Simulation summary

Na4BiNp3S8 (R-3m, #166) was studied in r2SCAN meta-GGA, where its E_f equals -1.67 eV/atom. CaIn4 (Imma, #74) was studied in r2SCAN meta-GGA (remark: metallic, and in good metals electrons carry most of the heat), where its K/G equals 4.49, its longitudinal acoustic velocity equals 2.93 km/s, its transverse elastic wave velocity v_t equals 1.22 km/s, its average sound speed v_avg equals 1.37 km/s, its θ_Debye equals 138 K and its amorphous limit of the lattice thermal conductivity equals 0.34 W/(m K). Ru3S8 (R-3) was studied in r2SCAN meta-GGA, where its average QTAIM atomic volume of Ru equals 13.7 Å3 and its average QTAIM atomic volume of S equals 17.7 Å3. Within r2SCAN meta-GGA, NaPrGeS4 (P2_1/m, #11) is found to have a 5d-projected electron count per Pr site in the occupied bands of 1.7, a 4s-projected electron count per Ge site in the occupied bands of 1.1, a band center ε_4s − E_VBM of occupied Ge states of -9.98 eV, a 4p-projected electron count per Ge site in the occupied bands of 2.2, a 3p-projected electron count per S site in the occupied bands of 4.7 and a band center ε_3p − E_VBM of occupied S states of -1.96 eV.